Task: estimate the rVV10 result for a neutral tellurium-on-molybdenum antisite defect (site 3 of 3) in monoclinic TaMo$_{3}$Se$_{4}$Te$_{4}$ (Cm, #8) (relative to the pure elements, supercell of 24 atoms).
Answer: formation energy 3.1 eV

Task: estimate the PET-OMat-S (machine-learned potential) result for a neutral nickel-on-indium antisite defect in cubic Ni$_{4}$AuIn (F-43m, #216) (relative to the pure elements, supercell of 24 atoms) (remark: not the ground state).
Answer: formation energy 1.1 eV

Q: What does r²SCAN+D3(BJ) give for a neutral tungsten-on-selenium antisite defect (site 1 of 4) in orthorhombic TaW$_{3}$Se$_{8}$ (Imm2, #44) (relative to the pure elements, supercell of 24 atoms)?
A: The formation energy is 4.9 eV.

Task: estimate the PBEsol result for a neutral boron-on-arsenic antisite defect in monoclinic B$_{3}$NPAs (Cm, #8) (relative to the pure elements, supercell of 24 atoms).
Answer: formation energy 0.2 eV

Task: estimate the r²SCAN result for a neutral Cu-on-Te antisite in Cu3VSe2Te2 (Cmm2) (32-atom cell, from the pure elements).
Answer: formation energy 3.4 eV

Task: estimate the r²SCAN result for a neutral vacant silver site (site 1 of 2) in monoclinic LaAg$_{4}$Zn$_{8}$ (C2/m, #12) (relative to the pure elements, supercell of 26 atoms).
Answer: formation energy 0.7 eV

Q: What does r²SCAN give for a neutral ruthenium-on-hafnium antisite defect in cubic Hf$_{2}$Ru$_{6}$C (Fm-3m, #225) (relative to the pure elements, supercell of 36 atoms)?
A: The formation energy is 2.0 eV.

Task: estimate the r²SCAN result for the neutral strontium self-interstitial in rhombohedral Sr$_{2}$IrZn (R3m, #160) (relative to the pure elements, supercell of 28 atoms).
Answer: formation energy 1.8 eV

Task: estimate the PBEsol result for a neutral Ag vacancy (site 1 of 3) in Ba2Ag4Zn3Ga (P-4m2) (30-atom cell, from the pure elements).
Answer: formation energy 0.6 eV

Task: estimate the r²SCAN+D3(BJ)-ATM result for a neutral tellurium-on-arsenic antisite defect in rhombohedral La$_{2}$AsTe (R-3m, #166) (relative to the pure elements, supercell of 28 atoms).
Answer: formation energy 0.2 eV

Task: estimate the HSE06 result for a neutral Si-on-Ge antisite (6-fold site) in ZrNi3Ge2Si2 (Pm) (32-atom cell, from the pure elements) (remark: doubtful: it includes the strain energy of another functional's geometry).
Answer: formation energy -0.6 eV

Q: What does HSE06 give for a neutral tungsten-on-niobium antisite defect (site 1 of 2) in tetragonal Nb$_{3}$W$_{4}$Mo (P4/mmm, #123) (relative to the pure elements, supercell of 32 atoms) (remark: doubtful: it includes the strain energy of another functional's geometry)?
A: The formation energy is -0.1 eV.

Q: What does LDA give for a neutral vacant palladium site (site 2 of 2) in tetragonal ZrPd$_{3}$ (I4/mmm, #139) (supercell size: 32 atoms, chemical potential limit: Zr-rich) (remark: doubtful: it includes the strain energy of another functional's geometry)?
A: The formation energy is 1.6 eV.

Q: What does SevenNet-0 (machine-learned potential) give for a neutral Fe-on-Si antisite in Nb5Fe4Si4 (I4/m) (26-atom cell, from the pure elements)?
A: The formation energy is 2.2 eV.

Q: What does r²SCAN give for a neutral ruthenium-on-zinc antisite defect in tetragonal RuNi$_{6}$Zn (P4/mmm, #123) (relative to the pure elements, supercell of 32 atoms) (remark: doubtful: the cells may be in different spin or electronic states, so their differences needn't come from the stated change)?
A: The formation energy is -0.5 eV.

Task: estimate the LDA result for a neutral hydrogen interstitial in orthorhombic CuIrGeS$_{4}$ (Imma, #74) (relative to the pure elements, supercell of 28 atoms) (remark: doubtful: it includes the strain energy of another functional's geometry).
Answer: formation energy 0.9 eV

Q: What does HSE06 give for the neutral hafnium self-interstitial in tetragonal HfZr$_{6}$In (P4/mmm, #123) (relative to the pure elements, supercell of 32 atoms) (remark: doubtful: it includes the strain energy of another functional's geometry)?
A: The formation energy is 3.6 eV.

Q: What does r²SCAN+SOC give for a neutral vacant scandium site (next to 4 In and 8 Sc) in tetragonal ordered Sc$_{3}$In$_{0.5}$Ga$_{0.5}$ (P4/mmm, #123) (relative to the pure elements, supercell of 32 atoms)?
A: The formation energy is 1.4 eV.

Q: What does HSE06 give for a neutral vacant tellurium site (site 2 of 4) in triclinic Pb$_{2}$SnSeTe$_{2}$ (P1, #1) (relative to the pure elements, supercell of 24 atoms) (remark: doubtful: it includes the strain energy of another functional's geometry)?
A: The formation energy is 2.1 eV.

Task: estimate the PBEsol result for a neutral indium-on-iron antisite defect in cubic NbFe$_{2}$In (Fm-3m, #225) (relative to the pure elements, supercell of 32 atoms) (remark: doubtful).
Answer: formation energy 2.4 eV

Task: estimate the PBEsol result for a neutral F interstitial in MgZnO2 (P2/m) (32-atom cell, from the pure elements).
Answer: formation energy 2.3 eV

Q: What does PBEsol give for a neutral vacant nitrogen site in hexagonal Ta$_{2}$CN (P-6m2, #187) (relative to the pure elements, supercell of 36 atoms)?
A: The formation energy is 3.7 eV.

Q: What does PET-OMAD-S (machine-learned potential) give for a neutral lanthanum-on-aluminum antisite defect (5-fold site) in tetragonal La$_{2}$Pt$_{4}$Al$_{3}$Si (P-4m2, #115) (relative to the pure elements, supercell of 30 atoms)?
A: The formation energy is 1.1 eV.

Q: What does PET-MAD-S 1.6 (machine-learned potential) give for a neutral vacant tin site in orthorhombic La$_{4}$Ga$_{3}$Sn (Pmm2, #25) (relative to the pure elements, supercell of 32 atoms)?
A: The formation energy is 2.6 eV.

Q: What does r²SCAN give for the neutral hafnium self-interstitial in hexagonal Hf$_{3}$GeN$_{2}$ (P6$_{3}$/mmc, #194) (relative to the pure elements, supercell of 48 atoms) (remark: doubtful)?
A: The formation energy is 2.7 eV.

Q: What does PBEsol give for a neutral zinc-on-silicon antisite defect (8-fold site) in tetragonal Sc$_{2}$Pt$_{4}$ZnSi$_{3}$ (P-4m2, #115) (relative to the pure elements, supercell of 30 atoms)?
A: The formation energy is 0.7 eV.

Q: What does r²SCAN+SOC give for a neutral Te vacancy (site 2 of 7) in CdHg3Zn3Te7 (R3m) (42-atom cell, from the pure elements) (remark: doubtful: it includes the strain energy of another functional's geometry)?
A: The formation energy is 1.9 eV.

Q: What does PET-OMat-S (machine-learned potential) give for a neutral nickel-on-tantalum antisite defect (site 2 of 2) in hexagonal Ta$_{3}$NiS$_{6}$ (P6$_{3}$22, #182) (relative to the pure elements, supercell of 40 atoms)?
A: The formation energy is 3.2 eV.

Task: estimate the r²SCAN result for a neutral Ge vacancy in Sr3Ga3Ge2TaO14 (P321) (46-atom cell, from the pure elements).
Answer: formation energy 11.2 eV

Task: estimate the HSE06 result for a neutral vacant strontium site in tetragonal SrGaSi (I4$_{1}$md, #109) (relative to the pure elements, supercell of 30 atoms) (remark: doubtful: it includes the strain energy of another functional's geometry).
Answer: formation energy 2.8 eV

Q: What does HSE06 give for a neutral vacant calcium site in orthorhombic CaLaCuTe$_{3}$ (Cmcm, #63) (relative to the pure elements, supercell of 36 atoms) (remark: doubtful: it includes the strain energy of another functional's geometry)?
A: The formation energy is 5.1 eV.

Task: estimate the PBEsol result for a neutral vacant tellurium site (site 2 of 2) in orthorhombic palladium ditelluride (PdTe$_{2}$) (Pnma, #62) (supercell size: 24 atoms, chemical potential limit: Te-rich).
Answer: formation energy 1.4 eV